Task: estimate the GGA-PBEsol result for Mg2Si2P2SbAs [P1].
Answer: volume per atom 23 Å3/atom